{"formula": "Zn2OSe", "sg": "I-42d", "case": "(110) face, slab thickness = 7.2 Å", "xc": "HSE06", "E_surf [J/m2]": 0.48}